DFT results

* HgTe [F-43m]: SevenNet-0+D3(BJ) (machine-learned potential) bulk modulus 39 GPa; vs experiment: bulk modulus = 42.3 GPa (zincblende)
* ordered Sn₀.₅Si₀.₅O₂ [Cmmm], -3% biaxial strain in the (100) plane: HSE06@PBE theoretical smallest direct gap 4.543 eV
* SbFeO3 [R3c], +1% biaxial strain in the (0001) plane: PBEsol lattice constant a 5.615 Å, lattice constant c 13.80 Å, density 5.964 g/cm³, mean distance to the nearest neighbour 1.955 Å, shortest distance from Fe to its first shell of neighbours 1.924 Å, longest distance from Fe to its first shell of neighbours 2.158 Å
* B₂NP [R3m], -1% biaxial strain in the (0001) plane: PET-MAD-S 1.6 (machine-learned potential) lowest optical phonon at the zone centre (negative if imaginary) 306.3 cm⁻¹
* La2YLuO6 [Pm]: MS2 electron effective mass 1.27 electron masses
* K₅SeCl₃ [P6̄2m]: PBEsol theoretical smallest direct gap 0.837 eV
* GeSi4 [Cm]: GFN1-xTB (tight binding) volume 22.4 Å³ per atom
* Li₄CuAsF₃ [P6/mmm]: LDA density of states within about 0.2 eV of the Fermi level 0.438 states/eV per atom
* Na3Ag2Cl5 [C2/m], +1.5% uniaxial strain along [001]: PBE lattice constant a 13.12 Å, lattice constant b 4.007 Å, lattice constant c 9.938 Å, density 3.385 g/cm³, mean distance to the nearest neighbour 2.819 Å, shortest distance from Ag to its first shell of neighbours 2.817 Å
* VFe3P4O16 [Pm]: r2SCAN magnetic moment 0.12 μB per atom
* PdNi₂ intermetallic [P3̄m1]: r2SCAN magnetic moment 0.62 μB per atom
* ordered MnS₀.₅Se₀.₅ [P6̄m2], at 5 GPa: PBE (remark: doubtful) density of states within about 0.2 eV of the Fermi level 0.267 states/eV per atom
* ordered Zr₀.₅Ti₀.₅N [P6̄m2]: PBEsol (remark: without LO-TO splitting) highest zone-center phonon 680 cm⁻¹
* Zn₆SSe₃Te₂ [P3m1]: PBE hole mass (harmonic mean over directions) 0.216 m_e, shear modulus (Hill average) 25.39 GPa, Young's modulus (Hill average) 65.55 GPa, elastic constant C11 90.90 GPa, elastic constant C12 34.48 GPa
* tungsten molybdenum nitride (W₅MoN₆) [P6̄m2]: PET-OMat-S (machine-learned potential) lowest optical phonon at the zone centre (negative if imaginary) 40.70 cm⁻¹
* ordered ZrS₁.₅Se₀.₅, ultrathin sheet, +1.6% biaxial strain in its plane: PBEsol ionization energy 6.70 eV
* ordered Ge₀.₂Si₀.₈C [Cm], +4.5% biaxial strain in the (100) plane, other dimensions held: r2SCAN density of states within about 0.2 eV of the Fermi level 0.078 states/eV per atom, mean in-plane stress, positive in tension 15.35 GPa
* ordered InP₀.₂As₀.₈ [Cm]: SevenNet-l3i5 (machine-learned potential) (remark: without LO-TO splitting) highest zone-center phonon 303 cm⁻¹
* lanthanum zinc silicide (LaZn₃Si₂) [P6/mmm]: SevenNet-l3i5 (machine-learned potential) volume 18.5 Å³ per atom
* chromium molybdenum oxide (CrMoO₆), ultrathin sheet, -0.5% biaxial strain in its plane: r2SCAN electron effective mass 1.01 electron masses
* ordered Zr₀.₅Ti₀.₅S₂ [Pmmn]: PBE electron effective mass 1.27 electron masses
* Na₂SnBr₃I₃ [Fmm2]: LDA (remark: doubtful: it relaxed to a cell whose proportions differ from the given one's by over 8%) formation energy -1.11 eV per atom
* BaCaIrO4 [I4mm]: MACE-MPA-0 (machine-learned potential) (remark: without LO-TO splitting) highest zone-center phonon 610 cm⁻¹
* IrCo₂Al intermetallic [P4/mmm]: PBEsol density of states within about 0.2 eV of the Fermi level 1.187 states/eV per atom, mean Fermi velocity 2.590 10⁵ m/s, spin polarisation near the Fermi level 2.41 %, shear modulus (Hill average) 122.3 GPa, Young's modulus (Hill average) 314.1 GPa, elastic constant C11 466.3 GPa